Calculated properties

Experiment gives TlCl (Pm-3m) an electronic permittivity of 5.1 (CsCl type, infrared reflectivity oscillator fit). At the DFT (r2SCAN) level, CsCl-type TlCl shows an electronic dielectric permittivity ε_el (r2SCAN meta-GGA) of 5.11. According to DFT (r2SCAN), CeRuGa2 (space group Cmcm) has a ΔE_f of -0.66 eV per atom.